Calculated properties

* Gd2Ir3Ga (R-3m): r²SCAN ΔEf -0.9 eV/atom
* Sr4Fe4O11 (Cmmm): r2SCAN+U ΔEf -2.3 eV/atom
* Be3P2 (P-4m2): r2SCAN+rVV10 ΔEf -0.3 eV/atom
* CsInP2 (P21): r2SCAN+rVV10 ΔEf -0.5 eV/atom
* LiMgInPb3 (C2): r²SCAN ΔEf -0.1 eV/atom
* MnFe2Au (Pmma): r²SCAN ΔEf 0.0 eV/atom
* PbAu2SeS (P2_12_12_1): r2SCAN+rVV10 ΔEf -0.3 eV/atom
* Mn2Pt3O8 (C2/m): r2SCAN+U+rVV10 ΔEf -1.1 eV/atom